Computed values

* baddeleyite-type HfO₂, interstitial W, charge +1, spin 1/2, about C1 symmetry, nucleus: O with 1 W at 2.10 Å and 3 Hf at 2.10 to 2.19 Å, 2.1 Å from the atom with the most spin, mean of 2 alike: r2SCAN on HSE06 geometries quadrupole coupling eQVzz/h of ¹⁷O -2.59 MHz, net spin on the atom (in its Voronoi cell) 0.028 electrons
* corundum (Al₂O₃), Ga dopant on an Al site, charge -1, spin 1/2, about C3 symmetry, nucleus: O with 4 Al at 1.82 to 2.03 Å, 4.2 Å from the atom with the most spin, mean of 3 alike: r2SCAN on HSE06 geometries (remark: this charge is never the stable one; the sign means little, as η is near 1) quadrupole coupling eQVzz/h of ¹⁷O 2.05 MHz
* alpha-quartz SiO₂, Al–vacancy defect pair (Al_Si–V_O), charge 0, spin 1/2, about C1 symmetry, nucleus: O with 2 Si at 1.61 to 1.63 Å, 1.61 Å from the atom with the most spin: r2SCAN on HSE06 geometries (remark: this charge is never the stable one) quadrupole coupling eQVzz/h of ¹⁷O -5.51 MHz, net spin on the atom (in its Voronoi cell) 0.042 electrons